DFT results

* OH-terminated a-InGaZnO$_{4}$ (rearranged) after substitution of Cl for 6.9 OH per nm², removal of one surface atom as InCl3(g), simulation cell with a 1.16 nm² cross-section parallel to the surface: rev-vdW-DF2//r2SCAN+rVV10 (remark: not checked against measurements; a rebuilt layer, which a real surface needn't reach; an upper bound; one patch of a glass that a learned potential made) energy cost of removal at the easiest site found, with any ligands abstracted from the surface 3.19 eV